Computed values

[r²SCAN] (010)-oriented orthorhombic La2InSi2 surface [No. 55], La-terminated, with Si beneath: work function = 2.65 eV
[r²SCAN] (100)-oriented tetragonal Y4ZrN5 surface [No. 87], YN-terminated, with ZrN beneath: work function = 1.69 eV
[r²SCAN] (11-20)-oriented hexagonal LaMgPt surface [No. 189], terminated by half a layer of Mg, with 2 La beneath: work function = 2.61 eV
[r²SCAN] (01-12)-oriented 33R-SiC surface, Si-terminated, with C (out of SiC) and Si beneath: work function = 4.81 eV [experimental value: SiC (phase not stated): work function = 3.5 eV (thermionic emission)]
[r²SCAN] (100)-oriented orthorhombic UTcC2 surface [No. 62], UTc-terminated, with C beneath: work function = 3.62 eV
[r²SCAN] (0001)-oriented rhombohedral LaRh3 surface [No. 166], Rh-terminated, with La beneath: work function = 3.02 eV
[r²SCAN] (010)-oriented alpha-VIr surface, Ir-terminated, with Ir beneath: work function = 4.66 eV
[r²SCAN] (10-10)-oriented hexagonal NdPt2B surface [No. 180], terminated by half a layer of NdB, with 2 Pt beneath: work function = 3.79 eV
[r²SCAN] (100)-oriented B2 CoAl surface, Al-terminated, with Co beneath: work function = 3.93 eV
[r²SCAN] Pr6N3S4Br [Pnma], (101) surface, ending in Pr over Pr2NS2Br: work function = 3.92 eV
[r²SCAN] (001)-oriented tetragonal Ba3IrO7 surface [No. 127], Ba2O-terminated, with 2 O beneath: work function = 2.41 eV
[r²SCAN] La2PtCu [Pmc21], (010) surface, ending in half a plane of LaCu over LaPt: work function = 2.70 eV
[r²SCAN] Sr3Cu2Ga4 [C2/m], (100) surface, ending in Cu over Ga: work function = 3.59 eV
[r²SCAN] (101)-oriented tetragonal Sc2Co surface [No. 140], terminated by half a layer of Co, with Sc beneath: work function = 2.81 eV
[r²SCAN] HfPdGe [P21/m], (001) surface, ending in Pd over Ge and Hf: work function = 4.37 eV
[r²SCAN] (10-11)-oriented trigonal Ti3NbAl2C2 surface [No. 156], terminated by half a layer of C, with Al, Ti and Nb beneath: work function = 4.37 eV